Calculated properties

r²SCAN+rVV10 predicts that the band of the O-H stretch of hydrogen-bonded OH bonded to Hf (mixed with the O-H stretch of weakly hydrogen-bonded OH bonded to Si; one mode per cell) at the reacting site after the step O-HfBr3* + H2O → O-HfBr2(OH)* + HBr (earlier: HfBr4 binds at O-H and loses Br as HBr) on α-cristobalite SiO2(101) surface with 4.9 single silanol groups per nm² (simulation cell of 1.6 nm²) (remark: the product may have lower forms) has an average length of the bonds undergoing the stretching vibration of 0.968 Å, a longitudinal interatomic force constant (Cartesian IFC) of the bond of 45.9 eV/Å², a portion of the band attributable to the stated motion of 59 % and a H···O hydrogen bond distance of 1.93 Å.